{"formula": "Zr5Fe2Pd", "sg": "I4/mcm", "xc": "r²SCAN", "compression modulus [GPa]": 110}
{"formula": "Nb2V3Mo", "sg": "R-3m", "xc": "r²SCAN", "compression modulus [GPa]": 207}
{"formula": "tetragonal HfGeSe", "sg": "P4/nmm", "xc": "r²SCAN", "compression modulus [GPa]": 118}
{"formula": "monoclinic CuCoY2", "sg": "P21/m", "xc": "r²SCAN", "compression modulus [GPa]": 64}
{"formula": "monoclinic Rh2Ca3Ba2", "sg": "C2/m", "xc": "r²SCAN", "compression modulus [GPa]": 23}
{"formula": "tetragonal Fe2SrP2", "sg": "I4/mmm", "xc": "r²SCAN", "compression modulus [GPa]": 62}
{"formula": "orthorhombic Ba2GeSi", "sg": "Amm2", "xc": "r²SCAN", "compression modulus [GPa]": 34}
{"formula": "vacancy-ordered double perovskite cesium hafnium iodide", "xc": "r2SCAN+rVV10", "compression modulus [GPa]": 14}